Calculated properties

Rh5FeHf2B2 (No. 127) / a learned potential, which relaxed it where DFT didn't / equilibrium volume predicted by a machine-learned interatomic potential 13.14 Å3/atom / ML-potential formation energy at its own relaxed geometry -0.718 eV atom⁻¹ / energy relative to competing phases after MLIP-only relaxation 91 meV atom⁻¹